DFT results

We ran DFT-PBEsol on MgRuO4 in P21/c and found that its formation energy is -1.5 eV per atom.

We ran r²SCAN+SOC on La4PtSeTeS in #74 (remark: doubtful: it includes the strain energy of another functional's geometry) and found that its formation energy is -1.8 eV per atom.